First-principles data

Compound & Symmetry & Case & Method & Remark & Result & measured \\
\hline
CdZn4S3Se2 & R3m & - & r2SCAN & - & calculated minimum vertical band gap 1.782 eV & - \\
GdNi4B & P6/mmm & - & PBE+U & - & cell length a 5.000 Å; unit-cell edge length c 6.958 Å & a = 4.98 Å (298 K) \\
cubic titanium & Im$\bar{3}$m & - & SevenNet-l3i5 (machine-learned potential) & doubtful: the cell is unstable against strain in DFT & bulk modulus B$_{0}$ 102 GPa & bulk modulus 89.6 GPa (β, adiabatic, just above the α-β transformation temperature) \\
orthorhombic PdFeB & Ima2 & - & PET-OMat-S (machine-learned potential) & - & ΔE$_{f}$ -0.05 eV/atom & - \\
monoclinic VTa$_{3}$O$_{10}$ & Pm & - & PET-MAD-S 1.6 (machine-learned potential) & without LO-TO splitting & maximum zone-center phonon frequency (no LO-TO splitting) 980 1/cm & - \\
monoclinic Mo$_{2}$HfN$_{3}$ & C2/m & C2/m-ordered, unlike-pair fraction 33% & PET-MAD-S 1.6 (machine-learned potential) & - & ΔE$_{f}$ -0.88 eV/atom & - \\
Zr$_{2}$HfS$_{6}$ & - & freestanding sheet, in-plane uniaxial ε = +3%, ⊥ shortest lattice translation, other dimensions kept constant & HSE06@PBE & - & E$_{vac}$ − E$_{CBM}$ 4.75 eV & - \\
h-scandium nitride & P6$_{3}$/mmc & input structure: wurtzite (B4) & PBEsol & - & ΔE$_{f}$ -1.94 eV/atom & ScN (Fm-3m): formation enthalpy -68 kcal/mol (298 K) \\